ωB97M-V//PBE0-D3(BJ) run on gaseous Rh(CH2CHCH2)(CO)2 finished: multiplicity of the electronic ground state = 1
RPBE ΔSCF on r2SCAN+rVV10 geometries run on clean (111) surface of rhodium, O atom (bonded to H and O, and to Rh of the surface) of intact adsorbed H2O2, coverage 1.01 per nm² (remark: at best metastable, as a reacted form is lower) finished: EB(O 1s) (EF = 0, calibrated to one experimental line) = 532.99 eV
DFT-r2SCAN run on RuSi (Pm3̄m), in tension along [100], other stresses relaxed finished: dilatation at 1% applied strain in tension = 0.6 %, dilatation at 2.5% applied strain in tension = 1.4 %, dilatation at 5% applied strain in tension = 2.9 %, dilatation at 7.5% applied strain in tension = 4.1 %
LAK on r2SCAN geometries run on amorphous 4:1:1 indium-gallium-zinc oxide, O atom (neighbours Ga at 1.85 Å (which has 4 O), Zn at 2.00 Å (5 O), In at 2.24 Å (5 O); 2.35 Å from the defect) at an O vacancy holding one H (charge 0; as H on metal; the missing O was bonded to 3 In and 1 Ga; nearest metals In at 1.8 Å, In at 1.9 Å, In at 2.5 Å, In at 3.3 Å and In at 3.4 Å) (remark: a learned potential made the glass; it may ionize in a larger cell; this form is never the stable one in HSE06) finished: site-projected s spin magnetisation (PAW sphere) = 0.007 electrons, α minus β p-electron population in the atom's PAW sphere = 0.062 electrons
r2SCAN+rVV10 with HSE06 band edges run on zinc-blende GaSb (F-43m), Ti on Ga's site (remark: this method missed its lab check) finished: maximum stable charge state, q_max = 1 e, lowest thermodynamically stable charge state = -1 e
r2SCAN + Boltzmann transport with a constant mean free path run on fluorite-type LuH₂ (Fm3̄m), r2SCAN structure (remark: this method missed its lab check) finished: ordinary low-field Hall coefficient RH at 295 K (negative for electrons) = 0.137 ×10⁻¹⁰ m³/C
r2SCAN+rVV10 with HSE06 band edges + a polaron self-interaction correction run on wurtzite CdS (P6₃mc), Cd-site Ag, in the growth that favours it most, with chemical potentials relative to the elements of -0.12 eV for Ag and -1.49 eV for Cd (remark: not checked against measurements) finished: defect formation energy ΔHD,q (q = 0, EF = EV) = 0.94 eV
PBEsol ΔSCF on HSE06 geometries run on SiO2 on 4H-SiC(1-100), Si atom (bonded to 4 O at 1.61 to 1.62 Å; 4.6 Å into the amorphous SiO2 from the interface) in a stack (remark: atoms' shifts narrowly missed their lab check; one small model of the interface; the frozen core made Si's shifts 12% too large in test molecules; includes this model's interface dipole) finished: Si 2p chemical shift from the average binding energy in the bulk-like region of the 4H-SiC = 2.38 eV, initial-state contribution to the Si 2p core-level shift relative to the mean line inside the 4H-SiC = 0.80 eV, Si 2p final-state shift vs. the mean BE inside the 4H-SiC = 1.58 eV
r2SCAN+rVV10 run on bare tungsten(110), bis(ethylbenzene)molybdenum adsorbed on a full inhibitor layer of butylphosphonic acid (bound by BuPO3H2 → PC4H10O3* + ½ H2; 5.4 per nm²), less one molecule per cell,, 1.48 nm² cell (remark: not checked against measurements; the reference layer relaxed to a lower form) finished: energy of molecular adsorption, with negative values meaning bound = -0.62 eV
r2SCAN+rVV10 run on Mo(110) whose terrace holds 8.0 F atoms per nm², etch step *MoF4 + *F → MoF5(g) (the Mo is an adatom, and takes F from the terrace), 1.12 nm² cell (remark: not checked against measurements; the open-shell product is less sure) finished: reaction energy to the separated products = 4.58 eV, E_des (from the most stable adsorbed form found) = 4.07 eV
r2SCAN+rVV10 run on AlN (wurtzite), Cr content 4.17% of cation sites, stress-free, one quasi-random Al46Cr2N48 cell finished: open-circuit longitudinal sound velocity along the c axis = 10.79 km s⁻¹
r2SCAN-D4//ωB97X-D3(BJ) run on CH₂FCF₂ → CH₂FCF + F (gas phase), parent molecule: 1,1,2-trifluoroethyl radical (remark: not checked against measurements) finished: BDE(0 K) = 4.91 eV
ωB97M-V//r2SCAN+rVV10 run on a-Al₂O₃ (7.2 OH/nm²), reaction O-H* + butanal → O-(butanal·H)*, 1.11 nm² cell (remark: r2SCAN+rVV10 missed its lab check on barriers; one patch of a glass that a learned potential made; other bonds change too; the slab has a lower form) finished: ETS − E(separated reactants) = 0.01 eV
DD-r2SCAN run on baddeleyite (ZrO₂), Zr-site Si, in its lowest form at each charge (remark: not checked against measurements) finished: relaxation volume for q = +1, EF at the VBM = 9.9 Å3, charge-state +1 relaxation volume, Fermi level pinned to the conduction band edge = 10.2 Å3
transition-state theory on optB88-vdW//r2SCAN+rVV10 run on a-HfO₂ (6.7 OH/nm²), reaction O-H* + MoF6 → O-MoF5* + HF (with that O pulled off the surface), 1.19 nm² cell, gas at 10 Pa (remark: r2SCAN+rVV10 missed its lab check on sticking probabilities; a higher saddle may lie on the way; a lower path may exist; includes a rearrangement of the surface; one patch of a glass that a learned potential made; other bonds change too; with estimated vibrations) finished: Arrhenius Ea of the reaction from the adsorbed state at 250 °C = 0.87 eV, log10 of the first-order rate constant for reaction of the adsorbed species, in s⁻¹, at 250 °C = 3.9
ωB97M-V//ωB97X-D3(BJ) run on the gas-phase dissociative electron attachment e⁻ + SiOF2 → SiOF⁻ + F (remark: not checked against measurements) finished: thermodynamic threshold (T = 0 K) = 3.17 eV
transition-state theory on optB88-vdW//r2SCAN+rVV10 run on bare ruthenium(0001), HfCl4 adsorbed on a full inhibitor layer of acetylacetone (enol) (bound by Hacac → C5H7O2* + ½ H2; 2.5 per nm²), less one molecule per cell,, 1.57 nm² cell (remark: not checked against measurements; with estimated vibrations) finished: activation energy of non-dissociative desorption at 250 °C (Arrhenius) = 1.43 eV, lg(k_des/s⁻¹), molecular desorption, T = 150 °C = 0.5, lg(k_des/s⁻¹), molecular desorption, T = 250 °C = 3.8, lg(k_des/s⁻¹), molecular desorption, T = 350 °C = 6.0
DFT-r2SCAN run on NiAl (Pm3̄m), freestanding 1.21-nm-thick (110)-oriented thin film, 6 atomic layers, with 8.6 Cl atoms/nm² adsorbed in an ordered layer on the top face, 300 K, current along [1-10] (remark: not checked against measurements; the adsorbed atoms are so close that they probably repel and overlap) finished: Sharvin conductance per unit width = 10.5 G₀/nm, conductance per unit cross-section in the ballistic limit = 0.669 ×10¹⁵ S/m², ballistic G/A as a fraction of the bulk value = 0.651, fraction of bulk conductivity at the same constant scattering time = 0.480, ballistic conductance normalised by that of the bare film for the same transport direction = 0.765
LC-ωPBE-D3(BJ)/SMD//B3LYP-D4 run on aqueous oxidation of the Si-Si bond of SiH(OH)-SiH2 in the ring SiH(OH)(SiH2)4 (a cluster model of amorphous silicon) by HO2⁻, 3 further explicit waters, etchant at 1 mol/L, multistep oxidation (remark: this method missed its lab check) finished: Gibbs free energy barrier at 25 °C (largest rise from the reactants or any preceding minimum) = 40.7 kJ mol⁻¹, decadic logarithm of the Eyring–Polanyi rate per bond in s⁻¹ at 25 °C with etchant at 1 mol dm⁻³ = 5.7
HSE06-D3(BJ)//r2SCAN+rVV10 run on otherwise H-terminated Si(001)-(2×1), reaction SiH3* → SiH* + H2(g) (elimination from an adsorbed fragment; the group's H leaves with one of its own H atoms) at the two atoms of one dimer (Si-SiH3 and Si-H), 2.36 nm² cell (remark: not checked against measurements) finished: activation energy = 2.08 eV, reverse activation energy from the adsorbed products = 0.08 eV, overall energy barrier including desorption (largest rise from any state to a later one) = 2.16 eV
a collision-limit estimate on ωB97M-V//PBE0-D3(BJ) run on the gas-phase reaction SnCl3(NHiPr) → SnCl3 + NHiPr (remark: not checked against measurements) finished: upper-bound log10 k(p→∞) at 200 °C, with k in s⁻¹ = -10.7, upper-bound log10 k(p→∞) at 300 °C, with k in s⁻¹ = -5.3, upper-bound log10 k(p→∞) at 400 °C, with k in s⁻¹ = -1.5
r2SCAN+rVV10 run on a 4-atom Ag cluster on TiN(111), with a full layer of O in the places of the next N, lowest form found, unreacted with the surface (remark: this method missed its lab check; an idealized termination) finished: average adatom–adatom binding energy per atom of the cluster, isolated-adatom reference (positive = attractive) = 0.64 eV, E_(N−1) + E1 − EN (adsorbed clusters and isolated adatom) = 0.78 eV, formation energy per atom relative to the bulk metal = 1.25 eV, per-atom atomization energy of the supported cluster, to free atoms and the bare surface = 1.93 eV, energy required to break up into separate 2- and 2-atom clusters on the surface = 2.08 eV
r2SCAN with half a core hole run on amorphous 10:1:1 indium-gallium-zinc oxide, O atom (of a hydroxyl; neighbours In at 2.16 Å (which has 6 O), In at 2.16 Å (6 O), Zn at 2.39 Å (5 O); H at 0.985 Å; 0.98 Å from the defect) at interstitial H (charge +1; as a hydroxyl; nearest metals Zn at 2.2 Å, In at 2.5 Å, In at 2.6 Å, In at 2.7 Å and In at 2.9 Å), 1 eV broadening, energy scale calibrated to ZnO's measured peak (remark: not checked against measurements; a learned potential made the glass) finished: oxygen K-edge photoabsorption cross section at peak 1 of 2 = 1.07 Mb, absolute height of the 2nd of 2 peaks in the oxygen K-edge absorption spectrum = 1.12 Mb
scalar-relativistic r2SCAN run on two-atom system of uncharged Ti and Hf in free space, lowest electronic state found, classical scattering by the repulsive part of the potential, Ti striking Hf at rest, by laboratory energy (remark: not checked against measurements) finished: nuclear stopping cross-section Sn(E) at E = 127 eV = 169 eV Å², nuclear stopping cross-section Sn(E) at E = 380 eV = 325 eV Å², nuclear stopping cross-section Sn(E) at E = 1268 eV = 615 eV Å², nuclear stopping cross-section Sn(E) at E = 3805 eV = 986 eV Å²
HSE06 on r2SCAN geometries run on crystalline germanium (Fd-3m) with 3.4×10²⁰ cm⁻³ of phosphorus impurities occupying 0.781% of the lattice sites, periodic array of neutral dopants, at the undoped r2SCAN lattice, no spin-orbit coupling, conduction band edge taken at L (remark: not checked against measurements; the Fermi level is uncertain; the sampled k-points may miss some valleys) finished: Fermi energy measured from the bottom of the conduction band = 0.271 eV
r2SCAN-D4//ωB97X-D3(BJ) run on gas-phase dissociation GeMe2(NH2) → GeMe2 + NH2 (remark: not checked against measurements; a structure keeps a stray imaginary mode) finished: BDE(0 K) = 2.59 eV
transition-state theory on optB88-vdW//r2SCAN+rVV10 run on amorphous Si₃N₄ with surface densities of 4.3 NH₂ and 4.3 NH per nm², reaction N-H* + HfCp2Me2 → N-Hf(C5H5)2Me* + CH4 (HfCp2Me2 = bis(cyclopentadienyl)dimethylhafnium) at a full inhibitor layer of acetylacetone (enol) (bound by Hacac + NH2* → C5H7O2* + NH3; 3.4 per nm²), less one molecule per cell,, 1.16 nm² cell, gas at 10 Pa (remark: not checked against measurements; its edge-sharing tetrahedra may be unusually reactive; one patch of a glass that a learned potential made; the slab has a lower form; with estimated vibrations) finished: log10 of the net turnover frequency in s⁻¹ at 150 °C, neglecting competing reactions = -23.9, log10 of the net turnover frequency in s⁻¹ at 250 °C, neglecting competing reactions = -19.9, log10 of the net turnover frequency in s⁻¹ at 350 °C, neglecting competing reactions = -17.2
r2SCAN+rVV10 run on amorphous TiO2 with 4.1 OH per nm², tetrakis(dimethylamido)hafnium adsorbed on a full inhibitor layer of 3-hexyne (bound by hexyne + H* → C6H11*; 2.7 per nm²), less one molecule per cell,, 1.46 nm² cell (remark: it binds more strongly between the inhibitors; one patch of a glass that a learned potential made) finished: nearest-neighbour distance from the molecule's H to surface Ti = 2.84 Å, height of the precursor Hf atom above the topmost heavy atom of the undisturbed layer = 0.6 Å, net Bader charge on the adsorbed molecule = 0.03 e
LAK run on Al on Si's site in a stack of amorphous SiO₂ between W(110) electrodes with 1.8 more O per nm², 9.5 Å from the electrode's outer plane at interface 1, in the amorphous SiO2, at a site bonded to 4 O, 8.8×10¹³ per cm² (remark: one site in one model; a lone defect's would differ; not checked against measurements) finished: formation energy at the electrode's Fermi level (against fcc Al and Si) = -0.05 eV
HSE06 ΔSCF on r2SCAN+rVV10 geometries run on dried amorphous SiO2, with strained, exposed Si and 1.4 free OH per nm², Si atom (in Cl5Si2; bonded to 3 Cl and Si) of reacted Si2Cl6 (split into Cl5Si2 (on O) and Cl (on Si)), coverage 0.69 per nm² (remark: not checked against measurements; one small patch, and a learned potential made the glass; the surface is metastable, as it has a lower form; other products may be lower) finished: Si 2p3/2 BE shift (reference: Si attached to Si and 3 Cl in Si₂Cl₆ vapor) = -0.49 eV
RPBE//r2SCAN+rVV10 run on otherwise H-covered GaN(0001)-(2×2) N-adatom surface, reaction CH3* → CH3(g) (desorption of a radical) at a surface N adatom, a neighbouring Ga bears H, 1.05 nm² cell (remark: not checked against measurements) finished: energy of desorption = 3.55 eV
r2SCAN + T-matrix and Boltzmann transport run on beta-Ga₂O₃, O-site P, threefold (two tetrahedral Ga neighbors) O site, charge +1, P relaxed off the site, no free-carrier scattering, 1e20 defects/cm³, 300 K, relaxation-time approximation (remark: this method missed its lab check on dopants that give free carriers; the defect's scattering is probably a little low) finished: phonon frequency at 50% cumulative lattice thermal conductivity = 2.0 THz, phonon mean free path at 50% cumulative thermal conductivity = 91 nm